Computed values

crystal  space group  case  functional  remark  result
Sc4CrCuC4  Cm  -  DFT-r2SCAN  -  E_form -0.44 eV atom⁻¹
tetragonal Zr4ScN4  I4/m, #87  (001) surface, slab thickness = 9.1 Å  DFT-r2SCAN  -  electron work function 2.58 eV
monoclinic Fe2P2O7  C2/m, #12  (010) surface, slab thickness = 11.9 Å  r²SCAN+rVV10  doubtful: the cells may differ in a second way, such as a distortion that only some of them made, so their differences needn't come from the stated change  VBM depth below vacuum 4.07 eV
Zn4Pd5Pt4  -  slab cut parallel to the (110) plane, about 14 Å thick, orientation given in the ordered crystal's axes, with nickel in place of the outermost platinum  DFT-HSE06  -  electronic density of states near the Fermi level (within about 0.2 eV) 0.325 states/eV per atom; spin polarisation near the Fermi level -11.35 %
orthorhombic Cr5B2P  Fmmm, #69  molybdenum atom occupying a chromium lattice site (9-fold site), 1 of 20 replaced  DFT (LDA)  doubtful: it includes the strain energy of another functional's geometry  energy of substitution 0.36 eV
monoclinic RhInNa2O4  P2/m, #10  calcium atom occupying a sodium lattice site (site 1 of 2), 1 of 8 replaced  DFT-PBEsol  doubtful  net μ_spin per cell 0.289 μ_B; highest spin moment of any atom 0.057 μ_B
trigonal PtZrHfS6  P3m1, #156  -  r²SCAN+D3(BJ)  -  a 3.609 Å; lattice parameter c 16.90 Å
2H-MoTe2  P63/mmc  Cu substituting for Mo, 1 in 8  r²SCAN+rVV10  -  a 3.564 Å; lattice parameter c 14.11 Å; average of the 6 shortest interatomic distances from the doping site 2.719 Å; atomic volume change ΔΩ/Ω0 0.840 %
trigonal Zn2MgN2  P-3m1, #164  (10-11) surface, slab thickness = 10.2 Å  DFT-HSE06  -  VBM depth below vacuum 4.20 eV
orthorhombic W3V5  Cmmm, #65  -  rVV10  -  mean atomic volume 14.7 Å^3/atom
orthorhombic Ga2Zn2Hf  Cmcm, #63  (001) surface, slab thickness = 7.7 Å  r²SCAN+rVV10+SOC  doubtful: it includes the strain energy of another functional's geometry  surface formation energy 1.82 J/m2
Cd2TiO4  P4322  -  DFT-HSE06  -  threshold energy for strong absorption (10 per micrometer) 4.215 eV; reflectance (589 nm) 13.84 %; n at 589 nm 2.185; absorption index k at 589 nm 0.000; n at 193 nm 1.944; absorption index k at 193 nm 1.084
B2 TiRu  Pm-3m  Y substituting for Ti, 1 in 16  HISS  -  electronic density of states near the Fermi level (within about 0.4 eV) 0.132 states/eV per atom
hexagonal W2VCN2  P-6m2, #187  (11-20) surface, slab thickness = 7.1 Å  MACE-MPA-0 (machine-learned potential)  -  surface formation energy 2.44 J/m2
Ca2Y2Au3  R-3m  -  rVV10  -  electronic density of states near the Fermi level (within about 0.4 eV) 0.739 states/eV per atom
trigonal RuMo2TiN4  P-3m1, #164  oxygen atom occupying a nitrogen lattice site (next to 3 Mo and 3 Ti), 1 of 16 replaced  DFT-r2SCAN  doubtful: the cells may differ in a second way, such as a distortion that only some of them made, so their differences needn't come from the stated change  electronic density of states near the Fermi level (within about 0.4 eV) 0.577 states/eV per atom